DFT results

V$_{4}$Fe$_{2}$NiPtSn$_{4}$ in I$\bar{4}$, no. 82 by SCAN0 => theoretical energy band gap 1.67 eV
MnGeI4 in C2/m by r2SCAN+rVV10 => total magnetic moment per atom 0.83 μB/atom